First-principles data

tetragonal Cs2CoFe2O6 (space group I-42d); r2SCAN linear response, Monte Carlo; Néel temperature by linear response 1382 K
cubic rubidium germanium triiodide; HSEsol; calculated least direct gap 0.58 eV; density 4.51 g/cm³; energy above competing phases 23 meV/atom
tetragonal NaGdPd2F8 (space group I422); r²SCAN (remark: the magnetic order is undecided); largest atomic moment 6.88 μB; magnetisation 0.50 T; lead of parallel spins over the best other order 0.0 meV per magnetic atom
NaBS2O8 (space group I-4); r²SCAN; density 2.73 g/cm³; energy above competing phases 35 meV/atom; cohesive energy 4.72 eV/atom